Simulation summary

compound & symmetry & case & theory & result & expt. \\
\hline
rhombohedral BiInP₂ & R3m & - & GGA-PBEsol & density ρ 7.213 g/cm3; average nearest-neighbor distance ⟨dNN⟩ 2.762 Å; unit cell dimension a 3.859 Å; unit-cell parameter c 20.66 Å; mean P–neighbor distance (6 nearest neighbors) 2.818 Å & - \\
monoclinic cobalt monosilicide & C2/m & - & r²SCAN & density ρ 6.269 g/cm3; average nearest-neighbor distance ⟨dNN⟩ 2.307 Å; unit cell dimension a 10.87 Å; lattice constant b 3.634 Å; unit-cell parameter c 4.764 Å; angle between the a and c axes of the conventional cell 101.6 degrees & CoSi (P213): density 6.58 g/cm³ \\
Pt4CuAuIn2 & P4/mmm & 1 + 1 superlattice & r²SCAN & density ρ 16.32 g/cm3; average nearest-neighbor distance ⟨dNN⟩ 2.779 Å; unit cell dimension a 4.117 Å; unit-cell parameter c 7.626 Å; mean Cu–neighbor distance (12 nearest neighbors) 2.805 Å; mean Au–neighbor distance (12 nearest neighbors) 2.878 Å & - \\
tetragonal TiRh₄ZnCdAl & P4/mmm & 1/1 SL & r²SCAN & density ρ 9.601 g/cm3; average nearest-neighbor distance ⟨dNN⟩ 2.639 Å; unit cell dimension a 4.309 Å; unit-cell parameter c 6.189 Å; mean Zn–neighbor distance (8 nearest neighbors) 2.625 Å; mean Cd–neighbor distance (8 nearest neighbors) 2.681 Å & - \\
rhombohedral BaNi₂Ga & R3̄m & - & r²SCAN & density ρ 6.481 g/cm3; average nearest-neighbor distance ⟨dNN⟩ 2.576 Å; unit cell dimension a 4.184 Å; mean Ni–neighbor distance (6 nearest neighbors) 2.453 Å & - \\
tetragonal Zn₂Cd₂SSeTe₂ & P4̄ & 2/2 SL & HSE & density ρ 5.374 g/cm3; average nearest-neighbor distance ⟨dNN⟩ 2.536 Å; unit cell dimension a 6.047 Å; unit-cell parameter c 12.20 Å; mean Zn–neighbor distance (4 nearest neighbors) 2.559 Å; mean Cd–neighbor distance (4 nearest neighbors) 2.707 Å & - \\
tetragonal In₂SeS & P4/nmm & 4/4 SL & r²SCAN & density ρ 5.903 g/cm3; mean Se–neighbor distance (6 nearest neighbors) 2.911 Å; mean S–neighbor distance (6 nearest neighbors) 2.856 Å & - \\
BaCaCu2AsSb & Pmm2 & 2 + 2 superlattice & r²SCAN & density ρ 5.623 g/cm3; average nearest-neighbor distance ⟨dNN⟩ 2.748 Å; unit cell dimension a 4.388 Å; lattice constant b 8.840 Å; unit-cell parameter c 15.26 Å; mean Ca–neighbor distance (12 nearest neighbors) 3.331 Å & - \\
HfNbSi2C4 & Pm & 2 + 2 superlattice & r²SCAN & density ρ 6.370 g/cm3; average nearest-neighbor distance ⟨dNN⟩ 1.932 Å; unit cell dimension a 6.157 Å; lattice constant b 3.300 Å; unit-cell parameter c 9.636 Å; angle between the a and c axes of the conventional cell 90.30 degrees & - \\
Hg2Cd2S2TeSe & R3m & 2 + 2 superlattice & r²SCAN & density ρ 6.431 g/cm3; average nearest-neighbor distance ⟨dNN⟩ 2.608 Å; unit cell dimension a 4.338 Å; unit-cell parameter c 85.22 Å; mean Te–neighbor distance (4 nearest neighbors) 2.792 Å; mean Se–neighbor distance (4 nearest neighbors) 2.666 Å & - \\
trigonal TaSeS & P3m1 & 3/3 SL & r2SCAN+D3(BJ) & density ρ 7.653 g/cm3; average nearest-neighbor distance ⟨dNN⟩ 2.521 Å; unit cell dimension a 3.423 Å; unit-cell parameter c 18.73 Å; mean Se–neighbor distance (3 nearest neighbors) 2.584 Å; mean S–neighbor distance (3 nearest neighbors) 2.473 Å & - \\
orthorhombic Zr₂Ti₂IrCu & Pmm2 & 2/2 SL & r²SCAN & density ρ 8.507 g/cm3; average nearest-neighbor distance ⟨dNN⟩ 2.729 Å; unit cell dimension a 3.111 Å; lattice constant b 10.38 Å; unit-cell parameter c 6.454 Å; mean Ti–neighbor distance (14 nearest neighbors) 2.995 Å & - \\
trigonal Cs₃Rb₃TeSe₅ & P31m & 2/2 SL & r²SCAN & density ρ 3.692 g/cm3; average nearest-neighbor distance ⟨dNN⟩ 3.036 Å; unit cell dimension a 9.702 Å; unit-cell parameter c 12.99 Å; mean Rb–neighbor distance (6 nearest neighbors) 3.606 Å; mean Cs–neighbor distance (6 nearest neighbors) 3.689 Å & - \\
monoclinic Rb₂AlGaS₄ & Pm & 2/2 SL & HSE & density ρ 2.513 g/cm3; average nearest-neighbor distance ⟨dNN⟩ 2.535 Å; unit cell dimension a 7.152 Å; lattice constant b 11.77 Å; unit-cell parameter c 7.170 Å; angle between the a and c axes of the conventional cell 119.9 degrees & - \\
hexagonal Cu₆InSn & P6̄m2 & 1/1 SL & r²SCAN & density ρ 9.147 g/cm3; average nearest-neighbor distance ⟨dNN⟩ 2.604 Å; unit cell dimension a 5.460 Å; unit-cell parameter c 4.323 Å; mean Sn–neighbor distance (12 nearest neighbors) 2.733 Å; mean In–neighbor distance (12 nearest neighbors) 2.732 Å & - \\